1. LiZnP (F4̄3m), ε_biax = -1% in the (001) plane: DFT-PBE ρ 3.684 g cm⁻³, ⟨dNN⟩ 2.473 Å, d_min(Zn–first shell) 2.473 Å, longest Zn bond length in the first coordination shell 2.473 Å
2. GaB₃SbN₃ (R3m): DFT-PBEsol ρ 3.740 g cm⁻³, ⟨dNN⟩ 1.598 Å, unit-cell parameter a 5.935 Å, c-axis lattice parameter 11.61 Å, average N-site bond length (4 nearest neighbors) 1.853 Å